Computed values

[optB88-vdW//rev-vdW-DF2] reaction Ru(CH2CHCHCH2)(PhEt)* → Ru(cyclo[C(CHCH3)CHCHCHCHCH])(CH2CHCHCH2)* + H* on Ru(0001) precovered with 7.5 NH per nm², 1.59 nm² cell, PhEt: ethylbenzene (remark: the same calculation in rev-vdW-DF2 missed its lab check on clean surfaces' barriers): activation barrier from the adsorbed reactant = 0.62 eV, energy of the transition state relative to the gas-phase reactant = -0.42 eV, energy of the transition state less that on the clean surface, both relative to the gas = 2.32 eV
[r²SCAN+rVV10//rev-vdW-DF2] reaction MoO2(acac)2* → MoO2(acac)* + acac* on Mo(110) precovered with 9.1 H per nm², 1.75 nm² cell, acac: acetylacetonate (remark: the same calculation in rev-vdW-DF2 missed its lab check on clean surfaces' barriers; the barrier may be too high, as the path starts above the reactants' lowest state; the path may rise further; only an estimate, as no saddle converged): activation barrier from the adsorbed reactant = 1.40 eV, energy of the transition state relative to the gas-phase reactant = -4.84 eV
[r²SCAN+rVV10//rev-vdW-DF2] dissociation of adsorbed CH3CH2I into adsorbed C2H5 and I on Ir(111) (remark: the same calculation in rev-vdW-DF2 missed its lab check; further bonds break past the saddle): activation barrier from the adsorbed reactant = 0.22 eV, energy of the transition state relative to the gas-phase reactant = -1.19 eV
[optB88-vdW//rev-vdW-DF2] dissociation of adsorbed SiF2I into SiFI* and F* on Si-terminated C54 TiSi2(111) (remark: the same calculation in rev-vdW-DF2 missed its lab check): activation barrier from the adsorbed reactant = 0.51 eV
[rev-vdW-DF2] Rh(CH2CHCH)(CO)2* dissociation into Rh(CO)2* and CH2CHCH* on O-precovered Rh(111) (9.9 O/nm²), 1.01 nm² of surface per periodic cell (remark: this method missed its lab check on clean surfaces' barriers; the layer rearranges into a higher form than its reference, and a lower one may exist; the search may have missed a lower arrangement of the layer): activation barrier from the adsorbed reactant = 1.48 eV, reverse activation barrier from the separately adsorbed products = 1.56 eV
[r²SCAN+rVV10//rev-vdW-DF2] decomposition of adsorbed Al(CH3CH(CH2)CH3)Cl2 to adsorbed AlCl2 and CH3CH(CH2)CH3 on aluminum-terminated Al3Ta(110) (remark: the same calculation in rev-vdW-DF2 missed its lab check; the top lies below the separated reactants or products): activation barrier from the adsorbed reactant = 0.55 eV, energy of the transition state relative to the gas-phase reactant = -1.73 eV